Computed values

Al4Ca in I4/mmm, substitutional C (C_Al) in the off-centre configuration, Wyckoff position 4e (Al) / r2SCAN + defect scattering theory (remark: not checked against measurements; a host atom left its site as it relaxed; may depend on the cell's size) / direction-averaged residual resistivity per atomic percent in the dilute limit 60.0 μΩ cm per at.% / dilute-limit defect resistivity per at.% for current along a 34.7 μΩ cm per at.% / out-of-plane (c-axis) residual resistivity per at.%, dilute limit 111 μΩ cm per at.%
amorphous multicomponent oxide with In, Ga and Zn cations in a mole ratio of 4:1:1, In atom (neighbours O at 2.02, 2.11 and 2.21 Å; H at 1.75 Å; nearest metal In at 3.19 Å; 1.75 Å from the defect) at an O vacancy holding one H (charge -1; as H on metal; the missing O was bonded to 3 In and 1 Ga; nearest metals In at 2.2 Å, In at 2.2 Å, Ga at 2.6 Å, In at 2.9 Å and In at 3.0 Å) / r2SCAN (remark: such values missed their lab check, which had only other elements; a learned potential made the glass; metals trap two of the electrons, and in HSE06 such forms are almost never as stable as charge +1; includes a lasting rearrangement of the glass) / C_Q(¹¹⁵In) -389 MHz / electric-field-gradient (EFG) asymmetry η 0.76
CoSi2 in Fm-3m, substitutional zirconium on the silicon site / PBEsol (remark: not checked against measurements) / formation energy above that of the most favorable Zr site, at the Co-rich extreme where the formation energy of a native defect falls to zero 0.00 eV / formation energy above that of the most favorable Zr site, at the Si-rich extreme where the formation energy of a native defect falls to zero 0.31 eV / relative formation energy of Zr (most stable site = 0) at chemical potentials midway between the two limits 0.10 eV
gaseous Ni(OAc)⁺, triplet, cation of: (acetato)nickel / ωB97X-D3(BJ) / zero-point energy correction 1.405 eV / lowest harmonic frequency 65 1/cm / max. harmonic vib. freq. 3205 1/cm
Pt(111) with a terrace Br coverage of 3.7 nm⁻², etch step *PtBr + *Br → PtBr2(g) (the Pt is an adatom, and takes Br from the terrace), in-plane supercell area: 1.07 nm2 / rev-vdW-DF2//r2SCAN+rVV10 (remark: not checked against measurements; its electronic state is in doubt; other bonds change too; the open-shell product is less sure) / energy of reaction with the products at infinite separation 2.92 eV / desorption energy of the volatile product 3.37 eV / desorption energy of the gaseous product relative to its most stable adsorbed state found 3.43 eV
hcp Ru(0001) / Al3-terminated C15 Al2La(111) junction, from bottom to top, interface supercell of 13:3 surface cells, strain no more than 1.1%, close-packed rows 16° off those of the crystal before / r2SCAN (remark: an idealized interface) / σ_Bader(Ru, bottom) -9.9 e/nm² / net areal Bader charge of the upper Al2La layer 9.9 e/nm²
Sr2TiO4:Sn (Ruddlesden-Popper structure, 1 Sn in place of Ti per 4 f.u.), unstressed P4/m phase, ideal Ruddlesden-Popper setting with a ≤ b / PBEsol (remark: the same calculation in r2SCAN+rVV10 missed its lab check) / a-axis soft-mode frequency 62 1/cm / soft-mode frequency along the b axis 62 1/cm / soft-mode frequency along the c axis 208 1/cm / relative weight of the soft mode in the phonon part of the permittivity (E ∥ a) 0.30 / fraction of the b-axis ionic permittivity due to the soft mode 0.30 / relative contribution of the soft mode to the lattice dielectric constant along c 0.26
amorphous In-Ga-Zn oxide (In:Ga:Zn = 2:1:3), O atom (bonded to 3 In and 1 Zn; 2.67 Å from the defect) at an O vacancy (charge +2; the missing O was bonded to 1 In and 2 Zn; nearest metals Zn at 2.2 Å, Zn at 2.3 Å, In at 2.4 Å, Zn at 3.1 Å and In at 3.1 Å) / r2SCAN (remark: not checked against measurements; a learned potential made the glass; without the cell's charged background, about 0.2 eV higher per unit of positive charge; with the core hole its sign may differ) / initial-state O 1s core-level binding energy shift relative to the O average in the defect-free film 0.14 eV / ΔEB(O 1s, initial state) with respect to the same site in the defect-free cell 0.17 eV